Simulation summary

isolated neutral Si–P atom pair, zero of energy at infinitely separated atoms, lowest electronic state obtained | scalar-relativistic PBE0 (remark: not checked against measurements) | potential energy of interaction with the atoms 0.9 Å apart 83.42 eV | potential energy of interaction with the atoms 1 Å apart 56.50 eV | potential energy of interaction with the atoms 1.1 Å apart 37.87 eV | potential energy of interaction with the atoms 1.2 Å apart 24.31 eV | potential energy of interaction with the atoms 1.3 Å apart 14.44 eV | potential energy of interaction with the atoms 1.4 Å apart 7.495 eV
reaction Ni(PF3)4(g) + 2 Al(CH3)2Cl(g) + 3/2 H2(g) → NiAl(s) + Al(CH3)Cl2(g) + 4 PF3(g) + 3 CH4(g) | rev-vdW-DF2 (remark: this method missed its lab check, putting depositions too far uphill) | reaction energy from total electronic energies -1.23 eV | ΔrG at 200 °C, pi = 1 bar for every gas -3.45 eV | ΔrG at 300 °C, pi = 1 bar for every gas -3.90 eV | ΔrG at 400 °C, pi = 1 bar for every gas -4.34 eV